First-principles data

formula; symmetry; system; theory; result
ZnSi0.125Sn0.875P2; I-42d; random-alloy phase; DFT-HSE06; computed bandgap bowing coefficient b 0.66 eV
VInMg2O6; R3; -; DFT-r2SCAN; polaron-renormalized hole effective mass 4.4 m_e
SrAgAu4; F-43m; -; DFT-r2SCAN; "Vzz at the Au nucleus -27.2 ×10²¹ V/m²; Au quadrupolar asymmetry parameter ηQ 0.00; modulus of the gold nuclear quadrupole coupling e²Qq/h 359 MHz; highest Au NQR frequency 180 MHz"
HgY2O4; C2/m; -; DFT-r2SCAN; "Vzz at the Hg nucleus -64.6 ×10²¹ V/m²; Hg quadrupolar asymmetry parameter ηQ 0.16; modulus of the mercury nuclear quadrupole coupling e²Qq/h 605 MHz; highest Hg NQR frequency 303 MHz"
cubic CdSe(111)A/rhombohedral Al4C3(0001) stack; -; -; r²SCAN+rVV10 with HSE06 band edges; "barrier height for holes going from CdSe to Al4C3 -0.25 eV; barrier height for electrons going from Al4C3 to CdSe -1.00 eV"
Ga3IrCa3Ge2; P-62m; -; DFT-r2SCAN; "Vzz at the Ir nucleus -11.4 ×10²¹ V/m²; Ir quadrupolar asymmetry parameter ηQ 0.00"
WMo3Se2S6; P3m1; -; r²SCAN+rVV10 shifted to the HSE06 gap; direct absorption coefficient at 589 nm 6.9 per μm
Mo2Ba3LiO9; P-3m1; -; DFT-HSE06; computed band gap 0.15 eV